Computed values

KHgSb (P63/mmc), (11-23) surface by DFT (r2SCAN) -> surface energy per unit area 0.34 J/m2
cesium silver selenide (Cs₃AgSe₂) (R3̄c), (011̄2) slab by r2SCAN+rVV10 (remark: perhaps lowered by a distortion) -> surface energy per unit area 0.29 J/m2
monoclinic iron germanide (312̄) by DFT (r2SCAN) -> surface energy per unit area 1.32 J/m2
cobalt platinum silicide (Co₇PtSi₁₆) (Fm3̄m), (111) slab, nonmagnetic calculation by DFT (r2SCAN) -> surface energy per unit area 1.54 J/m2
cerium iridium silicide (CeIrSi₃) (I4mm), (112) slab by DFT (r2SCAN) -> surface energy per unit area 1.48 J/m2
wolframite-type gallium tantalate (010) by DFT (r2SCAN) -> surface energy per unit area 0.91 J/m2
Cu2 Se2 Sn1 Te2 Zn1 (312̄) (C2) by r2SCAN+rVV10 -> surface energy per unit area 0.55 J/m2
intermetallic V₆MnGa (101̄1) (R3̄m) by DFT (r2SCAN) -> surface energy per unit area 2.53 J/m2
Hf6Cu7Zn16 (Fm-3m), (110) surface by DFT (r2SCAN) -> surface energy per unit area 1.71 J/m2
B3 Li3 Nd2 O9 (111̄) (P2₁/c) by DFT (r2SCAN) -> surface energy per unit area 0.89 J/m2
intermetallic CaPt (101) (Cmcm) by DFT (r2SCAN) -> surface energy per unit area 0.86 J/m2
intermetallic Ta₃W₂ (001) (I4/mmm) by DFT (PBEsol) -> surface energy per unit area 3.00 J/m2
Ag8 Ga7 S8 Sb1 Se8 (010) (P1) by DFT (r2SCAN) -> surface energy per unit area 0.27 J/m2
β-YAl3 (R-3m), (20-25) surface by DFT (PBEsol) -> surface energy per unit area 1.38 J/m2
R-niobium pentoxide (100) (C2/m) by DFT (r2SCAN) -> surface energy per unit area 0.82 J/m2
scandium zirconium nitride (Sc₃Zr₅N₈) (R3̄m), (011̄2) slab by DFT (r2SCAN) -> surface energy per unit area 1.52 J/m2